Computed values

Within MACE-MPA-0 (machine-learned potential), HfO8TiZr2 in P-1, #2 is found to have an average volume per atom of 12.5 Å³ per atom.
Within DFT (r2SCAN), Hf2O7SSi2 in Cm, #8 is found to have an average electron effective mass of 1.59 m0.